Calculated properties

ZnRe10Mo3W2Hf8 (C2/m, #12); PBEsol; compression modulus 247 GPa
Sc3Rb4O6 (P-62m, #189); r2SCAN+rVV10; compression modulus 25 GPa
ZnCs2Te2 (P42/mcm, #132); PBEsol; compression modulus 14 GPa
TiCrO3 (P-1, #2); r2SCAN+U; compression modulus 216 GPa